Calculated properties

We ran HSE on a germanium–oxygen defect pair (Ge_Si–O_i) in α-quartz silica (charge +2, spin 1, about C1 symmetry, nucleus: O with 1 Si at 1.64 Å and 1 Ge at 1.72 Å, 2.61 Å from the atom with the most spin) and found that its ¹⁷O A-tensor eigenvalue of smallest magnitude is -1.13 MHz, its intermediate-magnitude principal value of the ¹⁷O hyperfine tensor is -1.19 MHz, its oxygen-17 hyperfine interaction tensor eigenvalue farthest from zero is -6.48 MHz and its core contribution to the ¹⁷O Fermi contact term is 1.15 MHz.

When P on O's site in monoclinic HfO2 (P21/c) (charge +2, spin 1/2, on the O site with 3 Hf at a mean 2.08 Å, about C1 symmetry, nucleus: O with 3 Hf at 2.03 to 2.14 Å, 2.66 Å from the atom with the most spin) is calculated with HSE (remark: this charge is never the stable one), the ¹⁷O A-tensor eigenvalue of smallest magnitude is -6.90 MHz, the intermediate-magnitude principal value of the ¹⁷O hyperfine tensor is -7.06 MHz, the oxygen-17 hyperfine interaction tensor eigenvalue farthest from zero is -24.9 MHz and the core contribution to the ¹⁷O Fermi contact term is 4.74 MHz.